Simulation summary

We ran HSE06 on r2SCAN+rVV10 geometries on polar orthorhombic (Pca21) HfO2 with Gd on 12.5% of the cation sites and compensating vacancies on 3.12% of the O sites ((001) film at -2% biaxial strain, one quasi-random Hf28Gd4O62 cell, lowest unconstrained path found for polarization reversal in 32 formula units) (remark: the saddle is unconfirmed; 4f levels left out) and found that its calculated bandgap energy (at the transition state) is 5.59 eV.